Computed values

| crystal | symmetry | case | theory | formation energy [eV] |
|---|---|---|---|---|
| Ga4PAs2Sb | Amm2 | neutral arsenic vacancy (V_As), 32-atom simulation cell, with respect to the elemental phases | r2SCAN+D3(BJ) | 2.84 |